r2SCAN on r2SCAN+rVV10 geometries gives a surface Hf atom (bonded to 6 O, and to O of the adsorbate; 3.0 Å below the adsorbate-free surface's top heavy atom) beside intact adsorbed SiMe3(OH) on amorphous HfO2 with 6.7 OH per nm² (coverage 0.84 per nm²) (remark: one small patch, and a learned potential made the glass) a Bader charge of Hf (ground state) of 2.68 e and a Bader charge of Hf (with the core hole, counting its charge) of 2.83 e.